Q: What does RPBE give for host Zr-O bond close to the interface of an amorphous ZrO2 film on amorphous SiO2 (2.1 Å into the amorphous ZrO2 from interface 1, total charge 0, reaction: Zr-O + H2 → Zr-H + H-O) (remark: one path at one site in one model; not checked against measurements)?
A: The initial-state energy on the reaction path, measured from the bare neutral site and isolated H2 is 0.28 eV, the apparent reaction barrier measured from the isolated neutral site and gaseous H2 is 2.54 eV and the relative energy of the final state (zero: separated neutral site and H2 gas molecule) is 2.21 eV.

Q: What does r²SCAN+rVV10 give for the reaction C3H9OSi* + H2 → C3H10OSi + H* at a full inhibitor layer of (dimethylamino)trimethylsilane (bound by SiMe3(NMe2) + H* → SiC3H9* + C2H7N; 2.7 per nm²) on amorphous WO3 with 4.1 OH/nm² (model of the native oxide on W) (1.46 nm² of surface per supercell) (remark: this method missed its lab check on layers' densities and losses; one patch of a glass that a learned potential made)?
A: The activation barrier relative to the adsorbed state is 2.32 eV, the ETS relative to the separated reactants is 2.25 eV, the adsorbed-product state energy with respect to the isolated reactants is 1.55 eV, the net reaction energy with reactants and products at infinite separation is 1.87 eV and the by-product desorption energy is 0.32 eV.

Q: What does DD-r²SCAN give for a native nitrogen interstitial in β-N4Si3 (energetically preferred configuration in each charge state) (remark: not checked against measurements)?
A: The E(1+/0) - E_VBM is 1.60 eV, the d(ET − EV)/dp, +1/0 level is -2 meV/GPa and the rate of change with pressure of EC − ET for the (+1/0) level is 16 meV/GPa.

Q: What does ωB97M-V//r²SCAN+rVV10 give for the ligand transfer F* + Al(CH3)3 → CH3* + AlF(CH3)2, which hands CH3 to a top Si atom (originally bonded to 3 O and 1 F) on low-cristobalite SiO2(101) with 4.9 F per nm² (periodic surface cell, 1.63 nm² in area) (remark: r2SCAN+rVV10 missed its lab check on barriers; a higher saddle may lie on the way)?
A: The Ea from the adsorbed state is 0.63 eV, the transition state energy with respect to the separated reactants is 0.15 eV, the ETS − E_products(ads) is 1.58 eV and the overall activation barrier including product desorption (maximum energy increase from any state to a subsequent one) is 0.66 eV.

Task: estimate the DFT-r2SCAN result for AlN, layered hexagonal, buckling suppressed by constraint, Nd dopant on 16.7% of cation sites (zero pressure, one Al40Nd8N48 SQS) (remark: not checked against measurements).
Answer: a-axis length 3.427 angstrom and lattice parameter c 4.502 angstrom

Task: estimate the DFT-r2SCAN result for a Ga atom (bonded to 4 O; 2.60 Å from the defect) at interstitial H (charge +1; as a hydroxyl; nearest metals Zn at 2.6 Å, Ga at 2.6 Å, Zn at 2.7 Å, In at 2.8 Å and In at 3.2 Å) in melt-quenched amorphous InGaZnO4 (quench rate 3 K/ps) (remark: such values missed their lab check; a learned potential made the glass; includes a lasting rearrangement of the glass).
Answer: ⁷¹Ga quadrupolar coupling constant C_Q 13.3 MHz and electric field gradient asymmetry parameter 0.46

Q: What does LAK + Boltzmann transport with a constant mean free path give for La7Ir3 in P63mc (r2SCAN structure) (remark: the same calculation in r2SCAN missed its lab check)?
A: The apparent Hall density at T = 295 K based on the magnitude of the average RH is 1.87 ×10²² cm⁻³ and the Hall mobility at 295 K normalized to a 1 nm mean free path is 1.18 cm²/Vs.

Task: estimate the ωB97M-V//ωB97X-D3(BJ) result for the gas-phase dissociation HiPr-fmd → (CH3)2CHNCHNH + iPr (parent molecule: N,N'-diisopropylformamidine) (remark: not checked against measurements).
Answer: bond dissociation energy at 0 K 3.43 eV

Task: estimate the r²SCAN with spin–orbit coupling + Boltzmann transport with a constant mean free path result for C15 HfW2 in Fd-3m (r2SCAN structure) (remark: not checked against measurements).
Answer: Δρ⊥/ρ0 (orbital, averaged over three axes, Bλ = 100 T·nm) 0.66 %, Δρ⊥/ρ0 (orbital, averaged over three axes, Bλ = 1000 T·nm) 27 %, longitudinal orbital MR (three-axis average, field × mean free path = 100 T nm) 0.098 % and longitudinal orbital MR (three-axis average, field × mean free path = 1000 T nm) 3.5 %

Q: What does transition-state theory on ωB97M-V//r²SCAN+rVV10 give for the reaction SiCl2(g) + H* → SiHCl2* (insertion in a surface bond) at a surface Si atom on Si(110):H (slab model with a 1.25 nm² lateral cell) (remark: not checked against measurements)?
A: The log₁₀ of the first-order rate constant for reaction from the adsorbed state, in s⁻¹, at 800 °C is 8.5 and the log₁₀ of the first-order rate constant for reaction from the adsorbed state, in s⁻¹, at 1000 °C is 9.1.

Q: What does DFT-HSE06 give for ZrO2 in the tetragonal P42/nmc phase with 6.25% germanium substitution on the cation sublattice (zero pressure, one Zr30Ge2O64 SQS) (remark: not checked against measurements)?
A: The theoretical bandgap energy (counting any defect levels) is 5.82 eV.

Q: What does rev-vdW-DF2 give for Me-amd adsorbed on Ni/Si-terminated NiSi(111) (Me-amd: N,N'-dimethylacetamidinate)?
A: The net atoms-in-molecules (AIM) charge of the adsorbate is -0.88 e, the adsorption-induced work function change at a coverage of one adsorbate per 1.16 nm² is -1.39 eV and the upper end of the adsorbate's harmonic vibrational spectrum is 3073 1/cm.